- LiSbSn₂O₆ (space group R3): DFT-HSE06 calculated maximum bandgap in the neighbourhood of the Fermi energy 2.343 eV, calculated energy separation between the highest filled and lowest empty states 2.343 eV
- ordered Hf₀.₄Zr₀.₂Ti₀.₄N (space group C2/m), neutral N monovacancy (VN) (next to 3 Hf, 2 Ti and 1 Zr), 30-atom simulation cell: DFT-r2SCAN avg. 1NN radial relaxation around the defect (+ outward, − inward) 0.061 Å, largest host-atom relaxation distance 0.130 Å